Simulation summary

formula	symmetry	theory	result
Nb3Tc2	I4/mmm	r²SCAN	weighted surface energy of the Wulff shape 2.853 J/m²; Wulff area fraction of the main facet family 40 %; flatness of the crystal's equilibrium form 1; elongation ratio of the Wulff shape 1; sphericity of the Wulff shape 0.96; formation energy at a particle size of 5 nm 0.007 eV per atom
K3TaTe4	Pnma	HSE06	calculated minimum direct energy gap 2.07 eV
(01-1)-oriented Cd4Cl6O13Te6 surface	P-1	r2SCAN+rVV10	surface formation energy 0.47 J/m²
SnNb2O6	C2/c	the study of doping limits (r2SCAN, against HSE06's band edges)	n-type doping limit below the conduction band minimum 0.33 eV